Compound; System; Theory; Remark; Lowest of three He normal-mode frequencies (imaginary), host fixed [cm⁻¹]; Partial-Hessian vibrational frequency (only the He atom displaced, middle of three modes) [cm⁻¹]; ν_max of the three He modes (host fixed) [cm⁻¹]
one helium atom introduced into the amorphous Ti35Si22N43 structure; in one cell, at the most stable site, with nearby atoms N 2.62, N 2.73, Si 2.91, Ti 3.01, Ti 3.07, Ti 3.52, Ti 3.65 Å away; r2SCAN; "a lowest site has an imaginary mode, so a lower one may exist; a learned potential made the glass"; 85; 90; 299